First-principles data

## intermetallic V₃CrIr₆ (P2₁/m, monoclinic)
DFT-r2SCAN results
average net Bader charge per V atom: 1.26 e
average net Bader charge per Cr atom: 0.93 e
average net Bader charge per Ir atom: -0.78 e

## Cs₄Y₃NpTe₈ (cesium yttrium neptunium telluride) (R3̄m, rhombohedral)
r2SCAN+rVV10 results
average net Bader charge per Cs atom: 0.75 e
average net Bader charge per Y atom: 1.89 e
average net Bader charge per Np atom: 1.68 e
average net Bader charge per Te atom: -1.30 e

## intermetallic La₅NiZn₄ (P4/mmm, tetragonal)
DFT-r2SCAN results
average net Bader charge per La atom: 1.13 e
average net Bader charge per Ni atom: -1.33 e
average net Bader charge per Zn atom: -1.08 e

## AsBa₂Ca₂OSb (I4mm, tetragonal)
r2SCAN+rVV10 results
average net Bader charge per Ba atom: 1.30 e
average net Bader charge per Ca atom: 1.43 e
average net Bader charge per Sb atom: -1.94 e
average net Bader charge per As atom: -1.99 e
average net Bader charge per O atom: -1.53 e

## FrCs8 (I4/mmm)
DFT-r2SCAN results
average net Bader charge per Fr atom: -0.45 e
average net Bader charge per Cs atom: 0.06 e

## intermetallic Ag₆Zn₃Al (P2₁/m, monoclinic)
DFT-r2SCAN results
average net Bader charge per Ag atom: -0.33 e
average net Bader charge per Zn atom: 0.29 e
average net Bader charge per Al atom: 1.15 e

## CsRb₂CaF₅ (cesium rubidium calcium fluoride) (Immm, orthorhombic)
DFT-r2SCAN results
average net Bader charge per Cs atom: 0.91 e
average net Bader charge per Rb atom: 0.89 e
average net Bader charge per Ca atom: 1.65 e
average net Bader charge per F atom: -0.87 e

## KCdScCl6 (P-31c)
r2SCAN+rVV10 results
average net Bader charge per K atom: 0.88 e
average net Bader charge per Cd atom: 1.24 e
average net Bader charge per Sc atom: 2.03 e
average net Bader charge per Cl atom: -0.69 e

## HfAu6Zn6 (P6/mmm)
DFT-r2SCAN results
average net Bader charge per Hf atom: 1.90 e
average net Bader charge per Au atom: -0.74 e
average net Bader charge per Zn atom: 0.42 e

## intermetallic Ti₂V₁₁ (R3̄m, rhombohedral)
DFT-r2SCAN results
average net Bader charge per Ti atom: 0.88 e
average net Bader charge per V atom: -0.16 e

## intermetallic SrCa₄Mg₅ (P4/mmm, tetragonal)
DFT-r2SCAN results
average net Bader charge per Sr atom: 1.13 e
average net Bader charge per Ca atom: 1.20 e
average net Bader charge per Mg atom: -1.19 e

## Ba₄Cu₆F₁₉ (barium copper fluoride) (I23, cubic)
r2SCAN+U results
average net Bader charge per Ba atom: 1.74 e
average net Bader charge per Cu atom: 1.33 e
average net Bader charge per F atom: -0.79 e

## Sr6AgAu2N (P21/c)
DFT-r2SCAN results
average net Bader charge per Sr atom: 1.27 e
average net Bader charge per Ag atom: -1.56 e
average net Bader charge per Au atom: -1.98 e
average net Bader charge per N atom: -2.07 e

## Sb3SeBr4Cl3 (P3m1)
r2SCAN+rVV10 results
average net Bader charge per Sb atom: 1.41 e
average net Bader charge per Se atom: -0.59 e
average net Bader charge per Br atom: -0.48 e
average net Bader charge per Cl atom: -0.57 e

## intermetallic NiRu₂PtAl₄ (R3̄m, rhombohedral)
DFT-r2SCAN results
average net Bader charge per Ni atom: -1.26 e
average net Bader charge per Ru atom: -2.28 e
average net Bader charge per Pt atom: -2.53 e
average net Bader charge per Al atom: 2.09 e

## KO₂SU (P4mm, tetragonal)
DFT-r2SCAN results
average net Bader charge per K atom: 0.82 e
average net Bader charge per U atom: 2.67 e
average net Bader charge per O atom: -1.16 e
average net Bader charge per S atom: -1.16 e